With TASK, we obtain for F on N's site with added H near the interface of SiO2 on the polar faces of GaN (3.2 Å into the GaN from interface 1, the Ga face, (0001), of GaN against SiO2) (remark: one site in one model; a metastable level in HSE06; an unsure charge correction; its depth differs with its charge; the same calculation in HSE06 missed its lab check) a +3/+2 CTL relative to the GaN VBM of 2.63 eV.
Calculations on the band of the antisymmetric deformation of CH3 bonded to O (2 modes per cell) at the reacting site before the step OMe* + H* → MeOH (earlier: MeOH dissociates at a bond to H) on clean Rh(111) (1.0 nm² cell) with GGA-PBEsol (remark: not checked against measurements) yield a surface-normal component of the infrared intensity per cell of 0.0 km/mol.
Calculations on a substitutional magnesium impurity at the carbon site (Mg_{C}) in beta-silicon carbide (neutral, Mg relaxed off the site, like an interstitial beside a vacancy) with PBEsol (partly with r2SCAN force constants) + T-matrix and Boltzmann transport (remark: the same calculation in r2SCAN missed its lab check; may not be converged in the phonon mesh; rough, as it's largely extrapolated to long waves; from a small supercell, whose images affect the defect strongly) yield a phonon thermal conductivity at 300 K and a defect density of 1 × 10²¹ cm⁻³ of 52.2 W/mK.
Calculations on the etch step *OH + *OH → *O + H2O(g) (H2O forming from OH and a neighbouring OH; once the site has reacted with 2 HCl) on bare RuO2(110) surface (1.18 nm² cell) with RPBE//r2SCAN+rVV10 (remark: not checked against measurements; its electronic state is in doubt; r2SCAN+rVV10's magnetism here may be an artefact; the initial surface may have a lower form) yield a net reaction energy after product desorption of 1.98 eV and an energy change of the surface reaction up to the adsorbed products, without desorption of 0.81 eV.
Calculations on the reaction Si4H10(g) → Si2H5* + Si2H5* (dissociative adsorption; the two halves go to facing atoms of two dimer rows) at whichever two nearby dimer atoms give the lowest path (bare Ge and bare Ge) on clean Ge(001)-(2×1) surface (2.56 nm² cell) with rev-vdW-DF2//r2SCAN+rVV10 (remark: not checked against measurements) yield a reactant adsorption energy (negative if bound) of -0.74 eV, an overall reaction energy, from the separated reactants to the product of -1.47 eV and an E(product, best site found) − E(separated reactants) of -1.67 eV.
Calculations on Ca dissolved in platinum dialuminide (PtAl2) in Fm-3m, No. 225 (rich limits set by the pure elements or spontaneous vacancies, ignoring other compounds) with PBEsol on r2SCAN geometries (remark: the same calculation in r2SCAN missed its lab check) yield an equilibrium activation energy Q for diffusion via Al vacancies in the Pt-rich limit, measured from its lowest-energy site of 1.54 eV and an equilibrium activation energy for diffusion by the Al vacancy mechanism, relative to its most stable site (Al-rich limit) of 3.00 eV.
Calculations on a substitutional magnesium impurity at the copper site (Mg_{Cu}) in cuprite cuprous oxide (net spin 1 μB at charge 0 and 0 μB at charge -1, in a metastable form at charge 0) with HISS (remark: from an extrapolated curve; such barriers missed their lab check, and real ones can be far lower) yield an electron capture barrier Eb (classical, CCD, initial charge state q = 0) of 0.20 eV.
Calculations on the reaction AlH3(N(CH3)3)* → AlH3* + N(CH3)3* on Al-terminated Al3Ti(110) precovered with 3.6 CH3CH(CH3)O per nm² (1.4 nm² cell) with r2SCAN+rVV10//rev-vdW-DF2 (remark: the same calculation in rev-vdW-DF2 missed its lab check on clean surfaces' barriers; the layer rearranges into a higher form than its reference, and a lower one may exist; the barrier may be far too high, as the top wasn't joined to the reactant; no saddle, as the path falls straight to the products) yield a peak energy of the proposed reaction pathway with respect to the adsorbed reactant of 0.70 eV and an E_max of the proposed path vs. gas-phase reactant of -0.31 eV.
With HSE, we obtain for the zirconium–nitrogen complex (Zr_{Si}–N_{O}) in alpha-quartz silica in P3_221, No. 154 (charge +2, spin 1/2, about C1 symmetry, nucleus: N with 1 O at 1.32 Å, 1 Si at 1.79 Å and 1 Zr at 2.17 Å, part of the defect and with the most spin) a ¹⁴N Fermi contact hyperfine constant of 29.9 MHz, a ¹⁴N anisotropic hyperfine constant b (A∥ = a + 2b) of 31.7 MHz, a CQ(¹⁴N) of -5.58 MHz, a quadrupole asymmetry parameter of 0.69, a net spin within the atom's Voronoi cell of 0.615 electrons and a local s-channel spin population (PAW-sphere projection) of 0.018 electrons.
Calculations on the hydrogen–silver complex (H_{i}–Ag_{Si}) in diamond cubic silicon in Fd-3m, No. 227 (in its lowest form at each charge) with HSE yield a V_rel (q = +1, EF = VBM) of 9.5 Å³, a defect relaxation volume in charge state +1 at EF = E_CBM of 6.6 Å³, a minimum dE_f/dε over defect orientations for biaxial tensile strain in the (001) plane, q = +1, EF at the VBM of -183 meV/%, a biaxial strain coefficient of the defect formation energy ((001) plane, tensile positive), highest value over all orientations, charge state +1, Fermi energy at the valence-band edge of 8 meV/%, a strain derivative of the defect formation energy for uniaxial stress along [110] (tensile strain positive), charge state +1, EF at the VBM, minimum over defect orientations of -135 meV/% and a max. dE_f/dε over orientations (uniaxial stress ∥ [110], tensile ε > 0, q = +1, EF = E_VBM) of 47 meV/%.
With ωB97M-V/SMD//B3LYP-D4, we obtain for the aqueous oxidation of the Ge-Ge bond of GeH3-GeH3 (a cluster model of germanium) by H2O2 with F⁻ (3 further explicit waters, etchant at 1 mol/L, its parts already together, one-step oxidation) (remark: this method missed its lab check) a complexation free energy at 25 °C (reactant complex minus separated reactants) of 21.3 kJ/mol, a relative Gibbs energy of the TS referenced to separated reactants (2 Ge-O bonds formed, Ge-Ge bond broken, O-O bond broken, H transferred, 25 °C) of 164.6 kJ/mol and a product-complex free energy at 25 °C, referenced to the free reactants of -326.1 kJ/mol.
Calculations on gaseous GeCl3(NH2) (name: aminotrichlorogermane) with G0W0@ωB97X-D3(BJ)//ωB97X-D3(BJ) (remark: not checked against measurements) yield an ionisation energy of occupied level 10, counted from the highest, degenerate levels grouped of 25.2 eV, an ionisation energy of occupied level 11, counted from the highest, degenerate levels grouped of 26.4 eV and an ionisation energy of occupied level 12, counted from the highest, degenerate levels grouped of 27.8 eV.
With r2SCAN+rVV10 on r2SCAN geometries, we obtain for W interstitial in a-GeS2 (charge +1, Fermi level at mid-gap, mean over cells' lowest sites) (remark: not checked against measurements; a learned potential made the glass; charge or spin leaves the guest in some cells; the guest binds to a flaw of the glass in some cells; an electronic state is unsure) an E_sol vs. bulk W of -0.33 eV and a solution energy relative to a free tungsten atom of -8.69 eV.
With r²SCAN, we obtain for a Ga atom (bonded to 5 O; 2.96 Å from the defect) at interstitial H (charge -1; as H on metal; nearest metals Ga at 1.6 Å, In at 2.6 Å, Ga at 2.7 Å, Zn at 2.7 Å and Ga at 2.8 Å) in non-crystalline In–Ga–Zn oxide with [In]:[Ga]:[Zn] = 2:1:1 (remark: such values missed their lab check; a learned potential made the glass; usually not the lowest form at this charge; the sign means little, as η is near 1) a ⁷¹Ga NMR quadrupolar coupling parameter C_Q of -9.1 MHz and a η (EFG) of 0.98.
Calculations on Co(CO)3(NO) adsorbed on Si-terminated CoSi2(111) precovered with 3.6 CO per nm² (1.12 nm² cell) with r2SCAN+rVV10//rev-vdW-DF2 (remark: the same calculation in rev-vdW-DF2 missed its lab check on clean surfaces; it binds differently on the clean surface) yield a shift in adsorption energy vs. the clean surface (positive if weaker) of -0.37 eV.
Calculations on the recoil ejection of HfF from the surface of reconstructed bare monoclinic HfO2(001) with O then replaced by 2 F at 11.4 per nm² (kick along the outward normal to the group HfF as a whole with ligands that it shared with its neighbours, which has 2 Hf-O, 4 Hf-F and 1 F-Hf bonds to the surface and whose Hf lies 1.22 Å below the highest atom, 1.06 nm² cell at 0 K, one trajectory after a recoil of 20.23 eV) with r2SCAN molecular dynamics (remark: may be off, as the trajectory didn't conserve energy well) yield a θ of ejected HfF4 (from the normal, on clearing the surface) of 26 deg, an in-plane translational energy of HfF4 on leaving the surface of 0.41 eV, a rotation-vibration kinetic energy of the HfF4 fragment as it breaks free of the surface of 2.25 eV, a substrate kinetic energy as HfF4 escapes from the surface of 3.33 eV and a max atomic displacement (slab atoms, at the time of HfF4 escape) of 4.17 Å.